Calculated properties

HSEsol predicts that Mg2Co10As3P in C2 has a theoretical band-gap energy of 0.00 eV.